Relaxed structures from a DFT study of the ligand transfer F* + Al(C2H5)3 → C2H5* + AlF(C2H5)2, which hands C2H5 to a top In atom (originally bonded to 6 F) on InF3(01-12)

They can include metastable forms and reference structures, such as a clean host or a free molecule. Learned potentials proposed many of the starting structures, and made any amorphous part.

A slab (AlC6F72H15In24), relaxed in r2SCAN+rVV10 with the first 24 atoms held:
118
Lattice="11.4597 0 0 5.7299 10.2496 0 0 0 27.5" pbc="T T F"
F 4.925 1.24 6.003
F 10.655 1.24 6.003
F 7.801 6.435 6
F 13.531 6.436 6
F 10.554 8.828 6.565
F 16.284 8.828 6.565
F 7.689 9.105 6.56
F 13.419 9.105 6.56
F 5.389 3.709 6.727
F 11.118 3.709 6.727
F 2.524 3.971 6.723
F 8.254 3.971 6.723
In 0.406 0.037 7.272
In 6.136 0.037 7.272
F 1.966 1.437 7.312
F 7.696 1.437 7.312
In 3.796 2.465 7.317
In 9.526 2.465 7.317
In 6.662 5.218 7.319
In 12.392 5.218 7.319
F 4.825 6.239 7.313
F 10.555 6.239 7.314
In 9 7.645 7.278
In 14.73 7.645 7.277
F 4.714 0.981 8.475
F 10.481 1.018 8.493
F 7.555 6.73 8.46
F 13.284 6.722 8.459
F 9.616 8.401 9.116
F 15.368 8.371 9.12
F 12.478 9.567 9.121
F 3.725 3.335 9.201
F 9.436 3.339 9.195
F 6.597 4.335 9.201
F 12.367 4.276 9.172
F 6.767 9.607 9.154
F 11.57 6.734 10.471
F 8.739 0.846 10.611
F 2.997 0.866 10.606
F 8.756 5.924 10.626
F 14.528 5.891 10.58
F 5.855 6.783 10.557
F 5.962 1.749 10.661
F 11.68 1.731 10.804
In 9.809 7.64 11.044
In 4.099 2.544 11.1
In 9.809 2.553 11.095
In 6.921 5.104 11.132
In 12.682 5.086 11.075
In 15.507 7.642 11.083
In 12.659 10.226 11.098
In 6.957 10.21 11.165
F 13.628 8.43 11.43
F 10.817 4.304 11.53
F 5.096 4.273 11.627
F 8.02 8.497 11.63
F 10.866 9.331 11.614
F 16.606 9.324 11.59
F 2.329 3.442 11.692
F 8.031 3.445 11.653
F 10.178 6.865 12.942
F 4.347 1.772 13.021
F 13.003 5.867 12.988
F 4.342 6.776 12.964
F 1.53 0.579 13.149
F 7.089 0.661 13.059
F 9.871 1.888 13.081
F 7.205 5.88 13.057
F 14.824 9.175 13.639
F 11.997 3.449 13.678
F 6.434 3.451 13.809
F 9.323 9.259 14.32
F 6.059 8.697 14.524
F 3.506 4.019 14.661
F 12.158 8.574 14.735
In 13.078 4.837 14.801
In 15.748 7.696 14.816
In 4.923 2.48 14.885
In 10.513 2.65 14.909
In 10.325 7.577 14.86
In 13.497 10.178 14.882
F 9.082 4.15 15.004
In 7.182 5.047 14.964
In 7.54 10.158 15.095
F 11.394 5.929 15.373
F 8.459 6.698 15.371
F 14.214 6.434 15.496
F 6.098 0.926 15.639
F 11.523 1.009 15.55
F 3.245 1.51 15.607
F 8.85 1.541 15.601
F 5.615 6.287 15.588
F 11.993 3.601 16.163
F 6.037 3.738 16.218
F 14.744 9.005 16.153
H 7.824 8.273 16.854
F 10.359 8.029 16.956
C 7.759 9.336 17.124
H 8.707 9.853 17.325
H 8.612 5.119 17.373
H 7.038 5.929 17.597
H 5.671 9.354 17.708
H 5.35 0.539 18.083
C 7.899 5.492 18.116
C 6.636 9.688 18.092
H 0.839 0.518 18.223
Al 9.329 8.194 18.372
H 3.803 1.164 18.633
H 7.52 4.623 18.659
C 4.705 0.637 18.96
C 8.566 6.519 19.037
H 6.766 9.242 19.085
H 9.392 6.031 19.575
C 10.102 9.521 19.58
H 5.215 1.299 19.665
H 7.861 6.798 19.831
H 11.019 9.075 19.989
H 9.448 9.656 20.45

A slab (AlC6F72H15In24), relaxed in r2SCAN+rVV10 with the first 24 atoms held:
118
Lattice="11.4597 0 0 5.7299 10.2496 0 0 0 27.5" pbc="T T F"
F 4.925 1.24 6.003
F 10.655 1.24 6.003
F 7.801 6.435 6
F 13.531 6.436 6
F 10.554 8.828 6.565
F 16.284 8.828 6.565
F 7.689 9.105 6.56
F 13.419 9.105 6.56
F 5.389 3.709 6.727
F 11.118 3.709 6.727
F 2.524 3.971 6.723
F 8.254 3.971 6.723
In 0.406 0.037 7.272
In 6.136 0.037 7.272
F 1.966 1.437 7.312
F 7.696 1.437 7.312
In 3.796 2.465 7.317
In 9.526 2.465 7.317
In 6.662 5.218 7.319
In 12.392 5.218 7.319
F 4.825 6.239 7.313
F 10.555 6.239 7.314
In 9 7.645 7.278
In 14.73 7.645 7.277
F 4.714 0.981 8.475
F 10.48 1.018 8.493
F 7.554 6.731 8.459
F 13.284 6.722 8.458
F 9.616 8.402 9.114
F 15.367 8.37 9.121
F 12.477 9.568 9.123
F 3.724 3.333 9.203
F 9.434 3.336 9.197
F 6.597 4.332 9.199
F 12.367 4.275 9.171
F 6.767 9.61 9.156
F 11.57 6.732 10.468
F 8.737 0.844 10.614
F 2.996 0.863 10.61
F 8.755 5.92 10.618
F 14.527 5.89 10.58
F 5.853 6.78 10.554
F 5.961 1.747 10.664
F 11.68 1.729 10.807
In 9.808 7.637 11.04
In 4.098 2.542 11.101
In 9.808 2.551 11.097
In 6.921 5.102 11.128
In 12.682 5.084 11.074
In 15.507 7.641 11.083
In 12.658 10.224 11.101
In 6.957 10.208 11.17
F 13.627 8.427 11.433
F 10.817 4.302 11.528
F 5.096 4.272 11.624
F 8.018 8.491 11.625
F 10.865 9.324 11.616
F 16.605 9.322 11.591
F 2.329 3.441 11.694
F 8.031 3.445 11.654
F 10.174 6.851 12.933
F 4.344 1.769 13.023
F 13.001 5.863 12.988
F 4.341 6.773 12.964
F 7.083 0.659 13.064
F 9.868 1.889 13.082
F 7.205 5.878 13.053
F 1.531 0.571 13.157
F 14.824 9.175 13.643
F 11.994 3.443 13.679
F 6.428 3.447 13.805
F 9.315 9.248 14.312
F 6.056 8.692 14.526
F 3.502 4.005 14.671
F 12.154 8.567 14.716
In 13.076 4.83 14.8
In 10.323 7.568 14.847
In 15.746 7.693 14.817
In 4.927 2.472 14.887
In 10.51 2.645 14.913
In 13.489 10.171 14.887
F 9.074 4.142 15.018
In 7.177 5.044 14.957
In 7.542 10.148 15.105
F 11.391 5.924 15.368
F 8.46 6.687 15.37
F 14.213 6.427 15.492
F 11.526 1.008 15.553
F 3.257 1.492 15.618
F 8.85 1.531 15.601
F 5.614 6.282 15.588
F 6.096 0.919 15.654
F 11.989 3.598 16.165
F 6.044 3.736 16.217
F 14.731 8.993 16.156
H 7.915 8.268 16.845
F 10.369 8.031 16.938
C 7.73 9.312 17.131
H 8.559 5.178 17.426
H 8.606 9.902 17.434
H 5.626 9.042 17.579
H 7.028 6.053 17.669
C 6.51 9.496 18.028
H 0.558 0.303 18.166
C 7.876 5.583 18.18
Al 9.383 8.233 18.374
H 7.473 4.733 18.735
H 5.038 0.039 18.882
H 6.637 9.05 19.02
C 8.607 6.583 19.084
C 10.181 9.607 19.511
H 9.438 6.069 19.588
H 2.75 0.716 19.747
H 7.94 6.88 19.905
H 10.916 9.122 20.166
C 3.463 0.165 20.366
H 3.968 0.9 20.997
H 8.609 9.771 21.028

A slab (AlC6F72H15In24), relaxed in r2SCAN+rVV10 with the first 24 atoms held:
118
Lattice="11.4597 0 0 5.7299 10.2496 0 0 0 27.5" pbc="T T F"
F 4.925 1.24 6.003
F 10.655 1.24 6.003
F 7.801 6.435 6
F 13.531 6.436 6
F 10.554 8.828 6.565
F 16.284 8.828 6.565
F 7.689 9.105 6.56
F 13.419 9.105 6.56
F 5.389 3.709 6.727
F 11.118 3.709 6.727
F 2.524 3.971 6.723
F 8.254 3.971 6.723
In 0.406 0.037 7.272
In 6.136 0.037 7.272
F 1.966 1.437 7.312
F 7.696 1.437 7.312
In 3.796 2.465 7.317
In 9.526 2.465 7.317
In 6.662 5.218 7.319
In 12.392 5.218 7.319
F 4.825 6.239 7.313
F 10.555 6.239 7.314
In 9 7.645 7.278
In 14.73 7.645 7.277
F 4.713 0.981 8.475
F 10.479 1.017 8.492
F 7.56 6.726 8.462
F 13.285 6.722 8.458
F 9.612 8.411 9.111
F 15.366 8.373 9.119
F 12.479 9.573 9.123
F 3.726 3.332 9.203
F 9.435 3.335 9.198
F 6.592 4.331 9.199
F 12.365 4.274 9.17
F 6.765 9.611 9.159
F 11.563 6.731 10.455
F 5.849 6.78 10.549
F 8.74 0.845 10.626
F 2.993 0.863 10.609
F 8.75 5.924 10.632
F 14.529 5.889 10.576
F 5.958 1.748 10.666
F 11.674 1.728 10.813
In 9.806 7.643 11.032
In 4.094 2.541 11.104
In 9.806 2.557 11.103
In 6.913 5.101 11.128
In 12.681 5.09 11.071
In 15.504 7.643 11.081
In 12.658 10.227 11.103
In 6.954 10.21 11.175
F 13.621 8.425 11.425
F 10.817 4.307 11.533
F 5.093 4.265 11.638
F 8.019 8.496 11.633
F 10.862 9.332 11.611
F 16.603 9.322 11.594
F 2.323 3.442 11.685
F 8.025 3.444 11.652
F 10.198 6.878 12.926
F 4.339 1.774 13.029
F 13.007 5.87 12.979
F 4.336 6.781 12.963
F 7.07 0.655 13.07
F 9.863 1.907 13.096
F 7.169 5.86 13.056
F 1.543 0.586 13.157
F 14.803 9.181 13.639
F 12.003 3.45 13.682
F 6.452 3.425 13.831
F 9.345 9.292 14.342
F 6.043 8.732 14.502
F 3.509 4.021 14.654
In 13.084 4.845 14.797
In 10.331 7.589 14.842
In 15.749 7.712 14.81
F 12.16 8.585 14.786
In 4.919 2.478 14.893
In 10.516 2.667 14.922
In 13.497 10.196 14.895
F 9.077 4.16 15.045
In 7.17 5.045 14.973
In 7.546 10.174 15.11
F 11.388 5.929 15.341
F 8.44 6.723 15.269
F 14.217 6.443 15.488
F 11.537 1.035 15.567
F 3.24 1.516 15.631
F 8.859 1.55 15.615
F 5.625 6.318 15.596
F 6.102 0.94 15.663
F 11.996 3.625 16.17
F 6.004 3.76 16.229
F 14.751 9.017 16.155
H 7.695 8.197 16.683
F 10.245 7.891 16.969
C 7.663 9.219 17.092
H 8.768 5.276 17.338
H 8.615 9.634 17.437
H 7.159 5.993 17.522
H 5.536 9.224 17.533
C 8.134 5.864 18.018
C 6.479 9.485 18.014
Al 8.983 7.636 18.17
H 0.692 0.295 18.264
H 6.535 8.93 18.957
H 7.435 4.122 19.15
C 7.923 5.084 19.323
H 11.63 7.813 19.74
H 9.738 9.506 19.733
H 8.873 4.883 19.824
C 9.533 8.437 19.862
H 7.301 5.642 20.026
C 10.784 7.74 20.428
H 10.608 6.677 20.609
H 8.719 8.381 20.594
H 11.104 8.176 21.378

A slab (C2F71H5In24), relaxed in r2SCAN+rVV10 with the first 24 atoms held:
102
Lattice="11.4597 0 0 5.7299 10.2496 0 0 0 27.5" pbc="T T F"
F 4.925 1.24 6.003
F 10.655 1.24 6.003
F 7.801 6.435 6
F 13.531 6.436 6
F 10.554 8.828 6.565
F 16.284 8.828 6.565
F 7.689 9.105 6.56
F 13.419 9.105 6.56
F 5.389 3.709 6.727
F 11.118 3.709 6.727
F 2.524 3.971 6.723
F 8.254 3.971 6.723
In 0.406 0.037 7.272
In 6.136 0.037 7.272
F 1.966 1.437 7.312
F 7.696 1.437 7.312
In 3.796 2.465 7.317
In 9.526 2.465 7.317
In 6.662 5.218 7.319
In 12.392 5.218 7.319
F 4.825 6.239 7.313
F 10.555 6.239 7.314
In 9 7.645 7.278
In 14.73 7.645 7.277
F 4.715 0.984 8.477
F 10.474 1.014 8.491
F 7.547 6.738 8.457
F 13.289 6.719 8.459
F 9.621 8.416 9.105
F 15.371 8.363 9.124
F 12.472 9.565 9.121
F 3.718 3.332 9.202
F 9.434 3.328 9.201
F 6.606 4.316 9.189
F 12.368 4.28 9.175
F 6.766 9.632 9.17
F 11.568 6.726 10.452
F 5.852 6.774 10.547
F 8.734 0.838 10.622
F 3.003 0.854 10.636
F 8.766 5.904 10.578
F 14.52 5.889 10.596
F 5.957 1.74 10.67
F 11.685 1.724 10.816
In 9.802 7.626 11.014
In 4.095 2.548 11.1
In 9.812 2.541 11.101
In 6.931 5.098 11.106
In 12.676 5.086 11.085
In 15.51 7.638 11.089
In 12.653 10.217 11.099
In 6.96 10.206 11.203
F 13.623 8.419 11.416
F 10.814 4.295 11.528
F 5.097 4.284 11.594
F 8.009 8.464 11.596
F 10.876 9.289 11.627
F 16.602 9.319 11.608
F 2.326 3.448 11.7
F 8.038 3.446 11.658
F 10.176 6.782 12.894
F 4.346 1.794 13.022
F 7.259 5.909 13.014
F 12.96 5.892 13.004
F 4.347 6.779 12.974
F 7.069 0.641 13.068
F 9.889 1.869 13.085
F 1.518 0.541 13.198
F 14.762 9.134 13.645
F 11.987 3.485 13.693
F 6.398 3.482 13.753
F 9.309 9.225 14.12
F 6.028 8.725 14.559
F 3.47 4.05 14.682
In 13.039 4.882 14.829
In 10.26 7.582 14.764
In 15.747 7.699 14.833
In 4.917 2.528 14.879
In 10.535 2.62 14.92
In 7.199 5.045 14.896
F 12.058 8.627 14.866
In 13.482 10.183 14.897
F 9.089 4.128 14.962
In 7.591 10.107 15.159
F 8.482 6.653 15.42
F 11.386 6.058 15.467
F 5.63 6.267 15.541
F 14.196 6.459 15.511
F 6.121 0.99 15.644
F 11.606 1.04 15.607
F 3.298 1.52 15.611
F 8.877 1.521 15.605
F 11.939 3.676 16.176
F 6.103 3.76 16.189
F 14.711 9.003 16.159
H 10.286 9.602 16.69
H 9.774 7.883 16.964
C 8.139 9.322 17.103
C 9.612 8.942 17.242
H 7.484 8.489 17.357
H 7.906 10.148 17.777
H 9.956 8.957 18.281

A slab (AlC6F72H15In24), relaxed in r2SCAN+rVV10 with the first 24 atoms held:
118
Lattice="11.4597 0 0 5.7299 10.2496 0 0 0 30" pbc="T T F"
F 4.925 1.24 6.003
F 10.655 1.24 6.003
F 7.801 6.435 6
F 13.531 6.436 6
F 10.554 8.828 6.565
F 16.284 8.828 6.565
F 7.689 9.105 6.56
F 13.419 9.105 6.56
F 5.389 3.709 6.727
F 11.118 3.709 6.727
F 2.524 3.971 6.723
F 8.254 3.971 6.723
In 0.406 0.037 7.272
In 6.136 0.037 7.272
F 1.966 1.437 7.312
F 7.696 1.437 7.312
In 3.796 2.465 7.317
In 9.526 2.465 7.317
In 6.662 5.218 7.319
In 12.392 5.218 7.319
F 4.825 6.239 7.313
F 10.555 6.239 7.314
In 9 7.645 7.278
In 14.73 7.645 7.277
F 4.739 1 8.483
F 10.432 0.962 8.469
F 7.575 6.704 8.469
F 13.289 6.713 8.467
F 9.622 8.37 9.125
F 15.359 8.387 9.115
F 6.767 9.568 9.118
F 12.523 9.592 9.116
F 3.687 3.326 9.208
F 9.483 3.296 9.237
F 6.63 4.293 9.18
F 12.337 4.283 9.178
F 11.535 6.725 10.494
F 5.837 6.761 10.481
F 3.003 0.879 10.574
F 8.802 5.877 10.633
F 14.537 5.906 10.59
F 8.763 0.87 10.724
F 5.941 1.761 10.726
F 11.669 1.751 10.693
In 4.072 2.561 11.123
In 6.931 5.105 11.088
In 12.69 5.108 11.056
In 9.776 7.639 11.087
In 15.527 7.657 11.068
In 6.944 10.238 11.088
In 12.667 10.234 11.094
In 9.839 2.581 11.189
F 13.65 8.443 11.447
F 5.07 4.316 11.534
F 7.93 8.464 11.497
F 10.868 9.33 11.542
F 16.62 9.337 11.598
F 2.301 3.463 11.734
F 8.039 3.457 11.684
F 10.925 4.254 11.731
F 12.999 5.948 12.946
F 1.47 0.694 13.026
F 7.195 5.985 12.973
F 4.451 6.912 12.977
F 10.114 6.873 13.002
F 7.004 0.58 13.088
F 4.217 1.809 13.074
F 10.114 1.882 13.16
F 6.263 3.529 13.675
F 9.237 9.251 13.741
F 14.85 9.271 13.666
F 12.18 3.487 14.329
F 8.938 4.05 14.548
F 3.554 4.165 14.733
F 6.386 8.72 14.679
In 7.16 5.039 14.821
In 13.183 5.172 14.839
In 4.495 7.906 14.805
In 2.074 0.01 14.888
In 4.899 2.562 14.894
In 10.047 7.69 14.904
F 11.937 8.595 14.916
In 13.378 10.083 14.918
In 10.409 2.56 15.1
F 14.263 6.816 15.349
F 11.323 6.078 15.39
F 5.624 6.305 15.496
F 5.982 0.941 15.607
F 11.856 0.972 15.618
F 8.653 1.473 15.56
F 8.488 6.468 15.573
F 3.235 1.561 15.659
F 6.136 3.746 16.17
F 8.981 9.01 16.189
F 14.868 9.138 16.161
H 10.634 4.467 16.791
F 13.187 4.758 16.941
C 10.601 3.417 17.112
H 12.603 7.61 17.19
H 11.562 2.952 17.363
H 8.499 3.356 17.657
H 10.312 6.598 17.863
C 9.469 3.089 18.079
C 12.154 7.708 18.18
H 11.641 8.674 18.218
H 9.44 2.019 18.286
Al 12.051 4.779 18.29
H 2.479 2.3 18.436
C 11.205 6.537 18.499
H 0.927 1.635 18.922
H 12.982 7.758 18.892
H 9.561 3.605 19.042
C 1.766 2.248 19.264
H 10.823 6.648 19.521
C 12.765 3.642 19.709
H 2.25 1.693 20.072
H 13.611 4.184 20.153
H 12.035 3.554 20.523

A slab (AlC6F72H15In24), relaxed in r2SCAN+rVV10 with the first 24 atoms held:
118
Lattice="11.4597 0 0 5.7299 10.2496 0 0 0 30" pbc="T T F"
F 4.925 1.24 6.003
F 10.655 1.24 6.003
F 7.801 6.435 6
F 13.531 6.436 6
F 10.554 8.828 6.565
F 16.284 8.828 6.565
F 7.689 9.105 6.56
F 13.419 9.105 6.56
F 5.389 3.709 6.727
F 11.118 3.709 6.727
F 2.524 3.971 6.723
F 8.254 3.971 6.723
In 0.406 0.037 7.272
In 6.136 0.037 7.272
F 1.966 1.437 7.312
F 7.696 1.437 7.312
In 3.796 2.465 7.317
In 9.526 2.465 7.317
In 6.662 5.218 7.319
In 12.392 5.218 7.319
F 4.825 6.239 7.313
F 10.555 6.239 7.314
In 9 7.645 7.278
In 14.73 7.645 7.277
F 4.739 1.001 8.483
F 10.43 0.959 8.468
F 7.576 6.704 8.469
F 13.289 6.713 8.467
F 9.622 8.372 9.124
F 15.361 8.387 9.114
F 6.767 9.566 9.118
F 12.525 9.593 9.115
F 3.688 3.327 9.207
F 9.485 3.292 9.24
F 6.63 4.296 9.182
F 12.338 4.281 9.176
F 11.533 6.723 10.491
F 5.839 6.761 10.484
F 3.002 0.879 10.572
F 8.801 5.877 10.635
F 14.541 5.903 10.585
F 8.766 0.868 10.732
F 11.668 1.75 10.69
F 5.943 1.76 10.725
In 4.072 2.56 11.119
In 6.931 5.104 11.092
In 12.692 5.108 11.052
In 9.775 7.64 11.085
In 15.527 7.655 11.067
In 6.943 10.237 11.087
In 12.668 10.233 11.093
In 9.841 2.581 11.195
F 13.648 8.439 11.441
F 5.071 4.313 11.537
F 7.93 8.466 11.499
F 10.868 9.33 11.54
F 16.621 9.334 11.602
F 2.303 3.463 11.733
F 8.04 3.455 11.683
F 10.928 4.254 11.731
F 13.006 5.952 12.938
F 1.468 0.7 13.024
F 7.195 5.983 12.978
F 4.453 6.907 12.976
F 10.11 6.877 13.001
F 7 0.576 13.088
F 4.219 1.805 13.069
F 10.121 1.883 13.165
F 6.269 3.526 13.674
F 9.237 9.257 13.742
F 14.841 9.259 13.659
F 12.177 3.486 14.329
F 8.936 4.044 14.536
F 3.56 4.166 14.713
F 6.377 8.736 14.679
In 7.163 5.035 14.826
In 13.191 5.17 14.828
In 4.495 7.903 14.801
In 2.071 0.018 14.886
In 4.9 2.56 14.888
In 10.042 7.693 14.903
F 11.93 8.6 14.931
In 13.378 10.078 14.916
In 10.41 2.565 15.11
F 11.332 6.084 15.371
F 14.268 6.811 15.352
F 5.633 6.311 15.497
F 5.991 0.947 15.607
F 11.86 0.995 15.626
F 8.663 1.465 15.552
F 8.496 6.46 15.579
F 3.236 1.564 15.654
F 6.124 3.748 16.168
F 8.966 9.01 16.186
F 14.871 9.136 16.155
H 10.799 4.482 16.669
F 13.18 4.74 16.927
C 10.522 3.513 17.1
H 12.683 7.631 17.231
H 8.4 3.029 17.402
H 11.333 2.907 17.52
H 10.355 6.653 17.79
C 9.214 3.554 17.898
H 8.89 4.586 18.056
C 12.205 7.717 18.209
Al 12.041 4.795 18.273
H 11.716 8.696 18.255
C 11.216 6.565 18.467
H 9.333 3.099 18.882
H 13.01 7.728 18.948
H 1.994 2.958 19.294
H 10.788 6.67 19.471
C 12.77 3.702 19.72
H 11.181 2.248 20.096
H 13.409 4.36 20.323
C 11.755 3.005 20.637
H 11.035 3.71 21.062
H 12.237 2.496 21.475

A slab (AlC6F72H15In24), relaxed in r2SCAN+rVV10 with the first 24 atoms held:
118
Lattice="11.4597 0 0 5.7299 10.2496 0 0 0 30" pbc="T T F"
F 4.925 1.24 6.003
F 10.655 1.24 6.003
F 7.801 6.435 6
F 13.531 6.436 6
F 10.554 8.828 6.565
F 16.284 8.828 6.565
F 7.689 9.105 6.56
F 13.419 9.105 6.56
F 5.389 3.709 6.727
F 11.118 3.709 6.727
F 2.524 3.971 6.723
F 8.254 3.971 6.723
In 0.406 0.037 7.272
In 6.136 0.037 7.272
F 1.966 1.437 7.312
F 7.696 1.437 7.312
In 3.796 2.465 7.317
In 9.526 2.465 7.317
In 6.662 5.218 7.319
In 12.392 5.218 7.319
F 4.825 6.239 7.313
F 10.555 6.239 7.314
In 9 7.645 7.278
In 14.73 7.645 7.277
F 4.716 0.984 8.477
F 10.478 1.016 8.491
F 7.554 6.73 8.459
F 13.282 6.723 8.458
F 9.618 8.399 9.116
F 15.366 8.37 9.122
F 12.476 9.57 9.124
F 3.724 3.334 9.201
F 9.438 3.338 9.197
F 6.603 4.324 9.194
F 12.365 4.278 9.173
F 6.767 9.612 9.157
F 11.573 6.737 10.481
F 5.855 6.785 10.545
F 2.999 0.865 10.61
F 8.737 0.85 10.613
F 8.763 5.923 10.613
F 14.528 5.895 10.58
F 5.966 1.75 10.667
F 11.683 1.734 10.799
In 9.809 7.641 11.046
In 4.102 2.545 11.099
In 9.811 2.555 11.098
In 6.926 5.107 11.114
In 12.685 5.086 11.076
In 15.51 7.643 11.086
In 12.66 10.226 11.102
In 6.957 10.214 11.171
F 13.631 8.431 11.433
F 10.82 4.305 11.536
F 5.097 4.281 11.605
F 8.018 8.497 11.624
F 10.867 9.329 11.62
F 16.607 9.326 11.594
F 2.333 3.443 11.69
F 8.036 3.455 11.657
F 10.156 6.86 12.947
F 4.341 1.77 13.022
F 7.212 5.904 13.032
F 13.008 5.861 12.989
F 4.355 6.776 12.967
F 7.087 0.657 13.067
F 9.881 1.878 13.076
F 1.529 0.58 13.158
F 14.82 9.165 13.648
F 12.009 3.436 13.679
F 6.405 3.459 13.771
F 9.297 9.236 14.328
F 6.063 8.698 14.541
F 3.519 4.017 14.675
F 12.142 8.571 14.738
In 13.084 4.828 14.801
In 15.756 7.692 14.823
In 4.934 2.475 14.884
In 10.509 2.65 14.906
F 9.074 4.143 14.93
In 7.177 5.043 14.916
In 10.313 7.564 14.866
In 13.491 10.168 14.891
In 7.539 10.177 15.112
F 11.393 5.918 15.358
F 8.46 6.648 15.425
F 14.217 6.429 15.493
F 11.509 1.01 15.559
F 3.259 1.511 15.617
F 8.84 1.543 15.592
F 5.628 6.279 15.59
F 6.096 0.922 15.651
F 11.99 3.6 16.162
F 6.09 3.734 16.201
F 14.738 8.995 16.159
H 7.864 8.286 16.798
F 10.339 8.01 16.955
C 7.719 9.323 17.128
H 9.693 5.17 17.263
H 8.618 9.864 17.45
H 5.601 9.127 17.554
H 7.472 6.23 18.029
C 6.504 9.509 18.03
H 0.602 0.316 18.233
C 9.321 5.119 18.289
Al 9.246 8.044 18.335
H 8.817 4.155 18.412
C 8.393 6.302 18.623
H 10.203 5.102 18.935
H 6.603 8.999 18.995
H 10.674 9.946 19.155
H 8.061 6.219 19.664
C 10.021 9.235 19.676
H 2.667 0.414 20.004
H 10.698 8.634 20.298
C 9.045 10 20.581
H 8.393 9.324 21.141
H 3.837 0.373 21.312

A slab (C2F71H5In24), relaxed in r2SCAN+rVV10 with the first 24 atoms held:
102
Lattice="11.4597 0 0 5.7299 10.2496 0 0 0 30" pbc="T T F"
F 4.925 1.24 6.003
F 10.655 1.24 6.003
F 7.801 6.435 6
F 13.531 6.436 6
F 10.554 8.828 6.565
F 16.284 8.828 6.565
F 7.689 9.105 6.56
F 13.419 9.105 6.56
F 5.389 3.709 6.727
F 11.118 3.709 6.727
F 2.524 3.971 6.723
F 8.254 3.971 6.723
In 0.406 0.037 7.272
In 6.136 0.037 7.272
F 1.966 1.437 7.312
F 7.696 1.437 7.312
In 3.796 2.465 7.317
In 9.526 2.465 7.317
In 6.662 5.218 7.319
In 12.392 5.218 7.319
F 4.825 6.239 7.313
F 10.555 6.239 7.314
In 9 7.645 7.278
In 14.73 7.645 7.277
F 4.716 0.985 8.476
F 10.474 1.014 8.492
F 7.542 6.746 8.454
F 13.291 6.717 8.459
F 9.617 8.436 9.094
F 15.378 8.356 9.125
F 12.463 9.565 9.126
F 3.717 3.326 9.207
F 9.426 3.324 9.2
F 6.601 4.325 9.193
F 12.375 4.275 9.172
F 6.764 9.631 9.173
F 11.563 6.716 10.426
F 3.004 0.848 10.639
F 8.727 0.829 10.629
F 8.757 5.897 10.561
F 14.522 5.883 10.598
F 5.861 6.775 10.565
F 5.951 1.728 10.678
F 11.686 1.716 10.819
In 9.798 7.617 10.984
In 4.091 2.544 11.107
In 9.81 2.532 11.096
In 6.93 5.092 11.122
In 12.674 5.084 11.082
In 15.511 7.632 11.092
In 12.648 10.207 11.11
In 6.96 10.198 11.209
F 13.618 8.405 11.4
F 10.811 4.291 11.507
F 5.098 4.278 11.603
F 8.02 8.461 11.604
F 10.879 9.258 11.644
F 16.597 9.319 11.611
F 2.325 3.449 11.708
F 8.037 3.438 11.658
F 10.171 6.732 12.846
F 4.355 1.792 13.028
F 7.284 5.904 13.032
F 12.949 5.897 13.002
F 4.35 6.769 12.975
F 7.044 0.611 13.087
F 9.885 1.869 13.079
F 1.554 0.543 13.195
F 11.97 3.501 13.68
F 14.709 9.102 13.651
F 6.406 3.487 13.772
F 9.331 9.204 14.185
F 6.025 8.727 14.484
F 3.495 4.057 14.665
In 10.276 7.524 14.704
In 13.06 4.866 14.82
In 15.757 7.705 14.83
In 4.922 2.52 14.891
In 10.525 2.627 14.913
In 7.204 5.053 14.92
In 13.465 10.17 14.925
F 9.097 4.149 14.965
F 12.024 8.614 14.962
In 7.581 10.112 15.166
F 11.392 6.027 15.456
F 14.203 6.458 15.498
F 8.525 6.665 15.457
F 11.56 1.025 15.571
F 3.275 1.538 15.603
F 8.852 1.535 15.586
F 5.657 6.296 15.56
F 6.116 0.991 15.665
F 11.968 3.651 16.162
F 6.097 3.773 16.202
F 14.742 9.014 16.163
C 7.922 9.298 17.139
H 7.414 8.335 17.186
H 8.998 9.114 17.234
H 0.639 0.188 18.146
C 1.712 0.009 18.222
H 2.21 0.976 18.154
H 7.641 9.853 19.219
